First-principles data

Task: estimate the r2SCAN+rVV10 result for the reaction CCTBA → C12H9Co2O6* + H* (by C-H scission; CCTBA = dicobalt hexacarbonyl tert-butylacetylene) at a full inhibitor layer of butanethiol (bound by BuSH → C4H9S* + ½ H2; 5.7 per nm²), less one molecule per cell, on bare (0001) face of ruthenium (1.57 nm² supercell).
Answer: q_Bader of the reacting Ru atom at the transition state 0.07 e, q_Bader of the reacting C atom at the transition state -0.16 e and q_Bader of the reacting H atom at the transition state -0.05 e